Simulation summary

Compound  Symmetry  Theory  ΔH_mix relative to BeHg2Te3 (Cmc21) and BeHg2Se3 (Cmc21) [meV per atom]
BeHg2TeSe2  Cmc21  optPBE-vdW  12.54